We ran LDA on rutile TiO2 with 2 Ti replaced by Y and 1 oxygen vacancy in a supercell of 8 formula units ((101) film with in-plane lattice fixed to IrO2, most favorable arrangement found, P1 symmetry, in the ideal rutile frame, one domain, fixed-cell response at 0 K) (remark: the same calculation in r2SCAN+rVV10 missed its lab check; the rutile cell is partly reconstructed; the cell is polar, so this may be a frozen ferroelectric's response; undoped rutile TiO2 comes out much too soft) and found that its average static dielectric constant is 37.6, its total (electronic + ionic) out-of-plane dielectric constant is 44.0, its a-axis static dielectric constant is 30.5, its static κ along the b axis is 29.3 and its static permittivity ε_c is 52.9.

When polar orthorhombic (Pca21) Hf0.5Zr0.5O2 with Sc on 6.25% of the cation sites and Ta on 6.25% of the cation sites (0 GPa, Hf14Zr14Sc2Ta2O64 quasirandom supercell, single configuration) is calculated with LDA, the ε_r^S (static, mean) is 23.1, the low-frequency dielectric constant along [100], the long axis, at constant strain is 20.5, the clamped static relative permittivity along b is 25.5 and the clamped static relative permittivity along the polar axis c is 23.3.